| Compound | System | Functional | Remark | Result |
|---|---|---|---|---|
| p(2×1)-O/Mo(110) (0.5 ML, threefold hollow) | surface Mo atom (bonded to O and 10 Mo, and to O of the adsorbate; 1.1 Å below the adsorbate-free surface's top heavy atom) beside the adsorbed product of the step H2O → OH* + H* (H2O dissociates at a bond to H), adsorbed at a surface density of 0.89 × 10¹⁴ per cm² | r²SCAN+rVV10 | the product may have lower forms | d(Mo–O) 2.06 Å; smallest bond length d(Mo–Mo) 2.60 Å; longest Mo–Mo bond length 3.24 Å; interatomic distance of the Mo-O bond (substrate to adsorbate) 2.22 Å |
| adsorbate-free Rh (111) facet | Mo atom (in ClMoO2; bonded to 2 O and Cl, and to Rh of the surface) of the adsorbed product of the step MoO2Cl2 → MoO2Cl* + Cl*, adsorbed at a surface density of 1.01 × 10¹⁴ per cm² | r²SCAN+rVV10 | the product may have lower forms | d(Mo–O) 1.76 Å; d(Mo–Cl) 2.26 Å; Mo–Rh bond length to the surface 2.43 Å; z coordinate relative to the highest non-hydrogen atom of the slab without adsorbate 2.1 Å |
| (101) face of alpha-cristobalite SiO2 carrying 4.9 hydroxyls per square nanometre as single silanols | Mo atom (in Cl2H2MoNO; bonded to O, N and 2 Cl, and to O of the surface) of the adsorbed product of the step O-MoOCl3* + NH3 → O-MoOCl2(NH2)* + HCl (earlier: MoOCl4 binds at O-H and loses Cl as HCl), adsorbed at a surface density of 0.61 × 10¹⁴ per cm² | r²SCAN+rVV10 | the product may have lower forms | d(Mo–O) 1.65 Å; d(Mo–N) 1.90 Å; Mo-Cl bond length (min) 2.38 Å; Mo-Cl bond length (max) 2.40 Å; Mo–O bond length to the surface 1.88 Å; z coordinate relative to the highest non-hydrogen atom of the slab without adsorbate 1.6 Å |
| clean TiN(100) slab | Mo atom (bonded to 2 O and 2 Cl, and to N of the surface) of intact adsorbed MoO2Cl2, adsorbed at a surface density of 0.86 × 10¹⁴ per cm² | r²SCAN+rVV10 | - | d(Mo–O) 1.86 Å; d(Mo–Cl) 2.54 Å; Mo–N bond length to the surface 2.02 Å; z coordinate relative to the highest non-hydrogen atom of the slab without adsorbate 1.9 Å |
| adsorbate-free Ir (111) facet | Mo atom (bonded to O and 4 Cl, and to 2 Ir of the surface) of intact adsorbed MoOCl4, adsorbed at a surface density of 0.98 × 10¹⁴ per cm² | r²SCAN+rVV10 | partly dissociated, with a bond stretched by over 18%; at best metastable, as a reacted form is lower | d(Mo–O) 1.76 Å; Mo-Cl bond length (min) 2.29 Å; Mo-Cl bond length (max) 2.82 Å; shortest adsorbate–surface Mo–Ir distance 2.49 Å; max. Mo-Ir bond length (adsorbate-substrate) 2.91 Å; z coordinate relative to the highest non-hydrogen atom of the slab without adsorbate 2.3 Å |
| bare Al(111) | Mo atom (in Cl3MoO; bonded to O and 3 Cl, and to 3 Al of the surface) of the adsorbed product of the step MoOCl4 → MoOCl3* + Cl*, coverage 0.91 per nm² | r²SCAN+rVV10 | the product may have lower forms | d(Mo–O) 1.67 Å; Mo-Cl bond length (min) 2.47 Å; Mo-Cl bond length (max) 2.53 Å; shortest adsorbate–surface Mo–Al distance 2.60 Å; max. Mo-Al bond length (adsorbate-substrate) 2.98 Å; z coordinate relative to the highest non-hydrogen atom of the slab without adsorbate 2.3 Å |